DFT results

tantalum molybdenum selenide (TaMoSe4) [Pm], two-dimensional crystal, 3 layers by HSE12s => near-Fermi-level density of states (DOS, window half-width ≈ 0.2 eV) 0.380 states/eV per atom
Ru4Pt [P63/mmc], (10-10) surface, 9.4 Å film by PBEsol => near-Fermi-level density of states (DOS, window half-width ≈ 0.2 eV) 1.297 states/eV per atom
intermetallic CoGa2Al6 [Immm] by OFR2 => near-Fermi-level density of states (DOS, window half-width ≈ 0.2 eV) 0.252 states/eV per atom
Ca3Zn2Ga [P4/mmm] by LDA => near-Fermi-level density of states (DOS, window half-width ≈ 0.2 eV) 0.541 states/eV per atom